amorphous Ga-Zn mixed oxide with a molar Ga-to-Zn ratio of 1:2, nearest metal to an H on metal at an O vacancy holding one H (charge +1) by HSE06 ΔSCF on r2SCAN geometries (remark: not checked against measurements; a learned potential made the glass; without the cell's charged background, about 0.2 eV higher per unit of positive charge; some sites include a lasting rearrangement of the glass) => lowest Zn 2p binding energy shift among 5 Zn sites with respect to the Zn average in the defect-free film -0.04 eV, Zn 2p chemical shift with respect to the average Zn 2p binding energy in the defect-free film, highest of 5 sites where that atom is zinc 0.55 eV
amorphous HfO2 on amorphous InGaZn4O7, Zn atom (bonded to 3 O at 1.86 to 1.91 Å; 2.9 Å from the defect's centre; 5.9 Å into the amorphous InGaZn4O7 from the interface) at an O vacancy (charge +2; 5.5 Å into the amorphous InGaZn4O7 from the interface) in a stack by r2SCAN ΔSCF on HSE06 geometries (remark: atoms' shifts narrowly missed their lab check; one small model of the interface; includes a wider rearrangement of the stack) => Zn 2p chemical shift from the average binding energy in the bulk-like region of the amorphous InGaZn4O7 in the absence of the defect 1.10 eV
amorphous indium gallium zinc oxide with an atomic ratio of In:Ga:Zn = 3:2:1, Zn atom (neighbours O at 1.95, 1.96 and 1.97 Å; H at 1.85 Å; nearest metal Zn at 3.09 Å; 1.85 Å from the defect) at an O vacancy holding one H (charge +1; as H on metal; the missing O was bonded to 1 In, 1 Ga and 2 Zn; nearest metals In at 2.0 Å, Zn at 2.1 Å, Zn at 2.3 Å, Ga at 2.5 Å and In at 3.6 Å) by LAK ΔSCF on r2SCAN geometries (remark: not checked against measurements; a learned potential made the glass; includes a lasting rearrangement of the glass; without the cell's charged background, about 0.2 eV higher per unit of positive charge) => ΔBE(Zn 2p) relative to the Zn mean in the defect-free film 0.36 eV
zinc monoselenide, Se on the Zn site (Se_Zn), charge 0, atom: Zn with 4 Se at 2.37 to 2.49 Å, 4.7 Å from the defect by PBEsol ΔSCF on r2SCAN geometries (remark: such values missed their lab check, which had only other elements) => Zn 2p core-level binding energy shift from the defect-free crystal -0.23 eV
amorphous InGaZnO4 generated with a cooling rate of 3 K/ps, Zn atom (neighbours O at 1.90, 1.94, 1.98 and 2.06 Å; nearest metal Ga at 2.74 Å; 2.34 Å from the defect) at interstitial H (charge +1; as a hydroxyl; nearest metals Zn at 2.3 Å, Zn at 2.4 Å, Zn at 2.5 Å, Ga at 2.6 Å and In at 2.9 Å) by LAK ΔSCF on r2SCAN geometries (remark: not checked against measurements; a learned potential made the glass; includes a lasting rearrangement of the glass; without the cell's charged background, about 0.2 eV higher per unit of positive charge) => ΔBE(Zn 2p) relative to the Zn mean in the defect-free film 0.43 eV
amorphous In-Zn oxide (In:Zn = 1:2), Zn atom (neighbours O at 1.99, 2.00 and 2.01 Å; H at 1.61 Å; nearest metal Zn at 3.05 Å; 1.61 Å from the defect) at interstitial H (charge -1; as H on metal; nearest metals Zn at 1.6 Å, Zn at 1.8 Å, Zn at 2.5 Å, In at 2.9 Å and Zn at 3.3 Å) by HSE06 ΔSCF on r2SCAN geometries (remark: not checked against measurements; a learned potential made the glass; usually not the lowest form at this charge; without the cell's charged background, about 0.2 eV higher per unit of positive charge) => ΔBE(Zn 2p) relative to the Zn mean in the defect-free film -0.03 eV
amorphous In-Ga-Zn oxide (In:Ga:Zn = 2:1:2), Zn atom (neighbours O at 1.92, 1.96, 1.98 and 2.04 Å; nearest metal Ga at 3.25 Å; 3.1 Å from the defect) at interstitial H (charge +1; as a hydroxyl; nearest metals Zn at 2.4 Å, In at 2.7 Å, In at 2.7 Å, In at 2.8 Å and Zn at 2.9 Å) by HSE06 ΔSCF on r2SCAN geometries (remark: not checked against measurements; a learned potential made the glass; without the cell's charged background, about 0.2 eV higher per unit of positive charge) => ΔBE(Zn 2p) relative to the Zn mean in the defect-free film -0.72 eV
amorphous Ga-Zn mixed oxide with a molar Ga-to-Zn ratio of 1:5, Zn atom (neighbours O at 1.96, 2.04, 2.10 and 2.30 Å; H at 1.68 Å; nearest metal Zn at 2.67 Å; 1.68 Å from the defect) at interstitial H (charge -1; as H on metal; nearest metals Zn at 1.7 Å, Zn at 1.8 Å, Zn at 2.8 Å, Zn at 3.3 Å and Zn at 3.4 Å) by r2SCAN ΔSCF (remark: not checked against measurements; a learned potential made the glass; usually not the lowest form at this charge; without the cell's charged background, about 0.2 eV higher per unit of positive charge) => ΔBE(Zn 2p) relative to the Zn mean in the defect-free film -0.31 eV